r2SCAN ΔSCF on r2SCAN+rVV10 geometries predicts that a surface Ru atom (bonded to H and 9 Ru; 1.2 Å below the adsorbate-free surface's top heavy atom; one of 2 alike) beside reacted AsH3 (split into As (on Ru) and 3 × H (on Ru)) on Ru(0001), with a quarter layer of O in hcp hollows (2×2) (coverage 0.99 per nm²) (remark: its lab check passed, but had no case like this; other products may be lower) has a core-level Ru 3d5/2 binding energy (from the Fermi level, calibrated to one measured line) of 279.53 eV, a core-level Ru 3d5/2 binding-energy shift (relative to the substrate's own line) of -0.47 eV, an initial-state part of the Ru 3d5/2 shift (relative to the substrate's own line) of -0.39 eV and a final-state (screening) part of the Ru 3d5/2 shift (relative to the substrate's own line) of -0.08 eV.

RPBE ΔSCF on r2SCAN+rVV10 geometries gives a surface Ru atom (bonded to 6 Al and 4 Ru, and to O of the adsorbate; level with the adsorbate-free surface's top heavy atom) beside reacted Si(OEt)4 (split into C6H15O3Si (on Al and Ru) and C2H5O (on Al and Ru)) on bare RuAl(110) (coverage 1.00 per nm²) (remark: its lab check passed, but had no case like this; its calibration, in a metal, may not carry over; other products may be lower) a core-level Ru 3d5/2 binding energy (from the Fermi level, calibrated to one measured line) of 278.78 eV.